| formula | case | functional | remark | potential energy (relative to the slab at rest and the projectile far away) [eV] |
|---|---|---|---|---|
| clean m-HfO$_{2}$(-111) | one impact of a neutral 25 eV H atom, incident along the normal, on a line that passes 0.80 Å from O 1.2 Å below the top and 1.59 Å from Hf 1.2 Å below the top, slab at 0 K, at the moment of the greatest force on the projectile | RPBE on r2SCAN geometries | not checked against measurements; one trajectory, not a mean | 8.99 |
| (100) surface of silicon, initially bare with p(2×2) buckled dimers, after addition of 13.5 fluorine atoms per square nanometer | one impact of a neutral 25 eV Ar atom, incident along the normal, aimed at a point 0.1 Å from the highest Si atom, on a line that passes 1.30 Å from F 0.8 Å above the top and 1.50 Å from F 0.6 Å above the top, slab at 0 K, at the moment of the greatest force on the projectile | r2SCAN+rVV10 on r2SCAN geometries | not checked against measurements; one trajectory, not a mean | 12.84 |
| graphite cut parallel to the (0001) plane | one impact of a neutral 48 eV Ar atom, incident along the normal, on a line that passes 0.08 Å from C at the top and 1.36 Å from C at the top, slab at 0 K, at the moment of the greatest force on the projectile | RPBE on r2SCAN geometries | not checked against measurements; one trajectory, not a mean | 22.31 |
| clean Cu(111) surface | one impact of a neutral 25 eV Ar atom, incident along the normal, aimed at a point 0.1 Å from the highest Cu atom, on a line that passes 0.10 Å from Cu at the top and 1.36 Å from Cu 2.1 Å below the top, slab at 0 K, at the moment of the greatest force on the projectile | r²SCAN | not checked against measurements; one trajectory, not a mean | 16.06 |
| clean Pt(111) surface | one impact of a neutral 6.8 eV Xe atom, incident at 45° from the normal, on a line that passes 1.69 Å from Pt at the top and 0.41 Å from Pt at the top, slab at 0 K, at the moment of the greatest force on the projectile | r²SCAN | not checked against measurements; one trajectory, not a mean | 2.12 |
| clean W(100) surface | one impact of a neutral 8 eV He atom, incident along the normal, on a line that passes 1.08 Å from W at the top and 1.44 Å from W 1.5 Å below the top, slab at 0 K, at the moment of the greatest force on the projectile | PBEsol on r2SCAN geometries | not checked against measurements; one trajectory, not a mean | 4.23 |